Computed values

* GaN, Zn(Ga)–O(N) center: HSE06 Eb for O(N)^+ + Zn(Ga)^- -> (O(N)-Zn(Ga))^0 (energy released on pairing) 0.87 eV
* Tb2Ti2O5S2 (I4/mmm), N on O's site, site 8g at 0 0.5 0.1: r2SCAN with HSE06 band edges (remark: further charges may be stable) unpaired-spin count for q = 0 1, unpaired-spin count for q = -1 0.00
* hexagonal YZn5(10-10) (P6/mmm), terminated by half a layer of Zn over 2 Zn and, on the other side, terminated by half a layer of Zn over YZn: r²SCAN avg. surface energy γs 1.39 J m-2, mean surface stress (fxx + fyy)/2 (tension positive) 1.0 N/m
* tetragonal Zn3P2S8 (P-4n2), Al(Zn), 4h position, fractional coordinates 0, 0.5, 0.02, optimal growth conditions for forming this defect: r2SCAN with HSE06 band edges formation energy with the Fermi level at midgap 1.13 eV
* rhombohedral AgBiSe2 (R-3m), (10-11) surface, ending in half a plane of Ag over Se, from the bulk band edges: r²SCAN VBM depth below vacuum 5.07 eV
* orthorhombic Hg3CdS4 (Pmn21), small electron polaron: r2SCAN+rVV10 (remark: no self-trapped carrier was found) polaron binding energy 0.00 eV
* trigonal BaScPd2Ga2(10-10) (P-3m1), terminated by PdGa over BaSc: r²SCAN mean in-plane tensile surface stress -0.3 N/m
* BaMgIn11 (C2/m), (010) surface, ending in 2 In over 2 In and 2 In: r²SCAN workfunction 4.05 eV
* rhombohedral HgSbAs(10-17) (R3m), terminated by As over Sb and, on the other side, terminated by Hg over Sb: r2SCAN+rVV10 avg. surface energy γs 0.41 J m-2, mean surface stress (fxx + fyy)/2 (tension positive) 0.3 N/m
* orthorhombic Ca5Ga6O14 (Cmc21), O(i), in the growth environment that most promotes this defect: r2SCAN with HSE06 band edges formation energy with the Fermi level at midgap 2.09 eV
* cubic Y6Pt13Ga4(211) (Im-3m), terminated by 2 Pt over Pt and, on the other side, terminated by 2 Y over 2 Pt: r²SCAN avg. surface energy γs 1.68 J m-2, mean surface stress (fxx + fyy)/2 (tension positive) 1.2 N/m
* hexagonal WSeS (P-6m2), F(Se): r2SCAN+rVV10 with HSE06 band edges (remark: further charges may be stable) unpaired-spin count for q = +1 0.00, unpaired-spin count for q = 0 1
* orthorhombic ScAlN2 (Pmc21), H(i): r2SCAN with HSE06 band edges ε(+/-) − Ev 2.41 eV, Ec − ε(+/-) 1.82 eV
* Mg2GaPN4 (Pmn21), Mg vacancy, in the growth that favours it most: r2SCAN with HSE06 band edges formation energy with the Fermi level at midgap 3.87 eV
* trigonal Zr5Te6 (P-3m1), V(Te)^0, Wyckoff position 6i (0.11, 0.89, 0.29), Te-rich limit: r2SCAN+rVV10 formation energy without structural relaxation 4.09 eV, Δμ_tot 0.0 μB
* orthorhombic U2O2Cl5(010) (Cmmm), terminated by half a layer of Cl over 2 Cl: r²SCAN mean in-plane tensile surface stress 0.0 N/m